Computed values

Within DFT (r2SCAN), MnCeO3 perovskite(120) surface (Pnma, orthorhombic) is found to have a WF of 3.37 eV.
wolframite WNiO4 was studied in r²SCAN+U with the gap of HSE06, with independent particles, where its k_film(193 nm) equals 1.46 and its film RI at 193 nm equals 2.17.